First-principles data

crystal & space group & system & theory & remark & isotropic ⁷³Ge hyperfine coupling a [MHz] & axial ⁷³Ge hyperfine coupling b (A∥ = a + 2b) [MHz] \\
\hline
zinc-blende SiGe & - & Mn interstitial (Mn$_{\mathrm{i}}$), an ordered alloy, charge +1, spin 2, about C3v symmetry, nucleus: Ge with 4 Si at 2.39 to 2.40 Å, 4.9 Å from the atom with the most spin, mean of 3 alike & HSE06 & the isotropic part lacks core polarization & -1.55 & -0.26 \\
alpha-quartz GeO$_2$ & P3$_1$21 & Al-vacancy pair (AlGe–VO), charge 0, spin 1/2, about C1 symmetry, nucleus: Ge with 4 O at 1.73 to 1.75 Å, 3.17 Å from the atom with the most spin & PBEsol on HSE06 geometries & the isotropic part lacks core polarization & -29.8 & -1.09 \\
diamond-cubic Ge & Fd$\bar{3}$m & vacancy-H pair (V$_{\mathrm{Ge}}$–H$_{\mathrm{i}}$), at the measured lattice, charge -2, spin 1/2, about Cs symmetry, nucleus: Ge with 4 Ge at 2.45 to 2.46 Å, 4.31 Å from the atom with the most spin, mean of 2 alike & DD-PBE0 on HSE06 geometries & probably depends on the cell's size; sensitive to the k-mesh; the isotropic part lacks core polarization & -3.65 & -1.00 \\